Calculated properties

Task: estimate the DFT (r2SCAN) result for a (11-20)-oriented rhombohedral lanthanum zinc chromium oxide La₂ZnCrO₆ surface [R-3] (5.5 Å film) (remark: doubtful: the result may have an error that comes from the set-up or the analysis).
Answer: largest local spin magnetic moment μ_spin 1.634 μB

Q: What does WC give for trigonal tantalum vanadium oxide Ta₂VO₆ [P-31m]?
A: The largest local spin magnetic moment μ_spin is 2.377 μB.

Q: What does HSEsol give for a (001)-oriented tetragonal cesium ruthenium oxide Cs₄RuO₄ surface [I4/m] (5.9 Å film) (remark: not the ground state)?
A: The largest local spin magnetic moment μ_spin is 1.168 μB.

Q: What does r2SCAN+rVV10 give for a (11-20)-oriented trigonal tantalum chromium gallium carbide TaCrGaC surface [P-3m1] (4.5 Å film) (remark: doubtful: the cell's symmetry or starting geometry may have kept it from a lower structure)?
A: The largest local spin magnetic moment μ_spin is 1.788 μB.

Task: estimate the HSEsol result for the (100) surface of Fe2PdNi [I4/mmm] (5.4 Å film).
Answer: largest local spin magnetic moment μ_spin 3.411 μB

Task: estimate the DFT (r2SCAN) result for the (101) surface of ScCr2Ga4 [I4/mmm] (7.8 Å film) (remark: doubtful: the cells may be in different spin or electronic states, so their differences needn't come from the stated change).
Answer: largest local spin magnetic moment μ_spin 3.233 μB

Task: estimate the hybrid DFT (HSE06) result for CuMoO4-III [P-1] (remark: not the ground state).
Answer: largest local spin magnetic moment μ_spin 0.769 μB

Q: What does DFT (r2SCAN) give for M-gadolinium tantalate?
A: The largest local spin magnetic moment μ_spin is 6.751 μB.

Task: estimate the r2SCAN+rVV10 result for a (010)-oriented orthorhombic CrMnSb₂O₈ surface [Cmmm] (9.9 Å film) (remark: not the ground state).
Answer: largest local spin magnetic moment μ_spin 3.472 μB

Task: estimate the DFT (r2SCAN) result for a (010)-oriented monoclinic calcium manganese phosphide Ca₅MnP₄ surface [Cm] (8.1 Å film) (remark: not the ground state).
Answer: largest local spin magnetic moment μ_spin 4.056 μB

Task: estimate the DFT-PBEsol result for a neutral Sc vacancy (V_Sc) (site 3 of 3) in orthorhombic scandium aluminum nitride Sc₅AlN₆ [Pmmm] (48-atom cell).
Answer: largest local spin magnetic moment μ_spin 0.134 μB

Task: estimate the HSEsol result for tetragonal lanthanum copper oxide LaCu₂O₄ [I4₁/a].
Answer: largest local spin magnetic moment μ_spin 0.469 μB